Calculated properties

amorphous oxide of indium, silicon and zinc, metal atomic ratio 3:1:2 by HSE (remark: a learned potential made the glass; not checked against measurements) → conduction band minimum (CBM) composition, In part 33 %, conduction band minimum (CBM) composition, Si part 2 %, conduction band minimum (CBM) composition, Zn part 13 %, conduction band minimum (CBM) composition, O part 52 %